Simulation summary

M'-yttrium orthotantalate (P2/c), conduction-band electrons by r2SCAN + SOC => Seebeck coefficient at 600 K and a carrier concentration of 1e+18 cm⁻³ -725 μV/K, Seebeck coefficient at 600 K and a carrier concentration of 1e+19 cm⁻³ -527 μV/K, Seebeck coefficient at 600 K and a carrier concentration of 1e+20 cm⁻³ -330 μV/K, Seebeck coefficient at 600 K and a carrier concentration of 1e+21 cm⁻³ -149 μV/K